Calculated properties

Formula  Space group  Method  Result
RbNaZnS2  C2/c  r²SCAN  min. optical phonon freq. at Γ (imag. as negative) 39.68 cm^-1; ⟨ε_∞⟩ 3.714; long-wavelength index of refraction (isotropic average) 1.927
ordered AuGa0.25Al0.75  P4/mmm  SCAN  DOS within ~0.2 eV of E_F 0.307 states/eV per atom